CuPt-ordered GaAlAs2 (R3m, rhombohedral) | r²SCAN | computed band gap 1.1 eV